DFT results

Q: What does DFT-HSE06 give for a pair made of S incorporated on the C sublattice and a missing Si atom (S_{C}–v_{Si}) in 4H-silicon carbide [#186] (4H polytype, charge 0, spin 1, on the hexagonal site of C and the hexagonal site of Si, about Cs symmetry, nucleus: C with 3 Si at 1.82 Å, 3.33 Å from the atom with the most spin)?
A: The principal ¹³C hyperfine value (smallest in size) is 32.8 MHz, the principal ¹³C hyperfine value (middle in size) is 33.7 MHz, the principal ¹³C hyperfine value (largest in size) is 92.0 MHz and the core-polarization part of the isotropic ¹³C hyperfine coupling is -22.5 MHz.